With r²SCAN, we obtain for Na3Mo2N5 (I41) a mean atomic volume of 15.5 A^3/atom.
With r2SCAN+rVV10, we obtain for the (1 1 1) face of cubic Ti3Sn (Pm-3m, #221) an electron work function of 4.36 eV.